1. cubic gold dialuminide (Fm$\bar{3}$m), lanthanum diffusion via vacancies, on Al's site, paired with a vacancy of Al: PBEsol on r2SCAN geometries (remark: not checked against measurements; an upper bound; activation energies built on it missed their lab check) migration energy for three-dimensional diffusion 1.25 eV
2. amorphous InGaZnO4 with 6.9 OH per nm², band of the rock of CH2 bonded to C and N (mixed with the rock of CH3 bonded to C; the lower in wavenumber of 2 such; 2 modes per cell) at the reacting site before the step O-SiH2(NEt2)* + H2O → O-SiH2(OH)* + HNEt2 (earlier: SiH2(NEt2)2 binds at O-H and loses NEt2 as HNEt2), 1.2 nm² cell: r2SCAN+rVV10 (remark: such values missed their lab check in r2SCAN+rVV10; one small patch, and a learned potential made the glass) lowest harmonic frequency in the band 791 cm⁻¹, harmonic vibrational frequency of the band's highest mode 807 cm⁻¹
3. ($\bar{1}$11) facet of monoclinic HfO$_2$ hydroxylated to 2.3 terminal and 2.3 bridging OH sites per nm², band of the C-H stretch of CH3 bonded to C (mixed with the C-H stretch of CH2 bonded to C and Ga; one mode per cell) at the reacting site after the step O-H* + GaEt3 → O-GaEt2* + C2H6, 1.3 nm² cell: PBEsol (remark: the product may have lower forms) bond length averaged over the stretching bonds 1.106 angstrom
4. α-aluminum(III) oxide, carbon-silicon pair (C$_\text{O}$–Si$_\text{Al}$), charge +1, spin 1, about C1 symmetry, nucleus: Si with 5 O at 1.78 to 1.92 Å and 1 C at 1.83 Å, part of the defect, 1.83 Å from the atom with the most spin: r2SCAN on HSE06 geometries net unpaired spin inside the atomic Voronoi polyhedron 0.000 electrons
5. H2O-mediated scission of the Si-N bond in SiF$_2$-NH of the SiF$_2$NH(SiH$_2$NH) ring (Si3N4 cluster model) in aqueous solution, 3 further explicit waters, in pure water, associative path: DLPNO-CCSD(T)/CBS//B3LYP-D4 plus ωB97M-V/SMD solvation (remark: this method missed its lab check) Gibbs free energy change from the separated reactants to the product complex at 25 °C -112.9 kJ mol⁻¹
6. α-cristobalite SiO2(101) with 4.9 NH2 per nm², band of the C-C stretch of CH3 bonded to C (mixed with the N-C stretch of CH2 bonded to C and N; the lower in wavenumber of 2 such; 2 modes per cell) at the reacting site after the step N-H* + Hf(NEtMe)4 → N-Hf(NEtMe)3* + HNEtMe, 1.6 nm² cell: r2SCAN+rVV10 (remark: such values missed their lab check in r2SCAN+rVV10; one of several forms of this termination; the product may have lower forms) intensity-weighted centroid of the harmonic frequencies 883 cm⁻¹, harmonic wavenumber after deuteration (H → D) 732 cm⁻¹
7. 2H-aluminium nitride, sulfur-vacancy pair (S$_\text{N}$–Va$_\text{Al}$), charge 0, spin 1, about Cs symmetry: HSE06 N↑ − N↓ summed over all Al atoms 0.04 electrons, N↑ − N↓ summed over all N atoms 1.88 electrons, N↑ − N↓ summed over all S atoms 0.09 electrons
8. Si-centred dangling bond with O₂Si back-bonds near the interface of SiO$_2$ grown on Si(111), 1.4 Å into the amorphous SiO2 from interface 1, total charge 0, reaction: Si-H + H2O → Si-OH + H2: r2SCAN (remark: one path at one site in one model; not checked against measurements) E$_a$ (forward) 1.58 eV, activation energy of the reverse reaction 2.15 eV, energy of reaction (final minus initial state) -0.57 eV
9. interstitial Nb impurity in hydrogenated silicon carbonitride dielectric (amorphous SiCN:H, [H] = 39 at.%), charge +3, Fermi level at mid-gap, mean over cells' lowest sites: r2SCAN+rVV10 on r2SCAN geometries (remark: not checked against measurements; the glass is a bond-switching model; the glass settled further in some cells) insertion energy relative to bulk Nb 6.42 eV, solution energy (atomic Nb reference) -0.34 eV
10. a-InGaZnO (In:Ga:Zn = 3:2:1), O atom (bonded to 1 In, 1 Ga and 1 Zn; to 2 In and 1 Ga without the defect; 3.66 Å from the defect) at interstitial H (charge -1; as a hydroxyl; nearest metals Ga at 2.3 Å, Ga at 2.6 Å, Zn at 2.6 Å, Ga at 2.7 Å and In at 2.9 Å): r2SCAN (remark: such values missed their lab check; a learned potential made the glass; it may ionize in a larger cell; metals trap two of the electrons, and in HSE06 such forms are almost never as stable as charge +1) NQCC C_Q for ¹⁷O 4.00 MHz, electric field gradient asymmetry parameter 0.70
11. otherwise clean Ge(001)-2x1 strained in plane by +1.5%, reaction GeH3* → GeH2* + H* (decomposition of an adsorbed fragment; the group's H moves to a surface Ge atom that is two bonds from its site, and its Ge atom bonds to a surface Ge atom that is two bonds from its site) at the two atoms of one dimer (Ge-GeH3 and Ge-H), 2.64 nm² cell: r2SCAN+rVV10 (remark: a state with two lone dangling bonds may have a lower, spin-polarized form) zero-point vibrational energy (ZPVE) correction to the reaction energy -0.01 eV
12. near-interface Si-O bond (regular, non-defective) in SiO$_2$ on polar-face 4H-SiC, structural model 3, 0.2 Å into the amorphous SiO2 from interface 1, the Si face, (0001), of 4H-SiC against SiO2, total charge 0, reaction: Si-O + H2O → Si-OH + H-O: r2SCAN+rVV10 (remark: one path at one site in one model; not checked against measurements) energy of reaction (final minus initial state) -0.17 eV